* O interstitial defect near the interface between SiO2 and the underlying Si3N4, host a-Si3N4, depth from interface 2: 1.5 Å, bonded neighbors: 3 Si at q = +2, 2 Si at q = -2: HISS (remark: one site in one model; the glass itself may hold the carrier; includes a wider rearrangement of the stack; the defect moves or rebonds away from this site; the same calculation in HSE06 missed its lab check) transition level above valence band of amorphous Si3N4 (+2/+1) 0.15 eV, transition level above valence band of amorphous Si3N4 (+1/0) 0.75 eV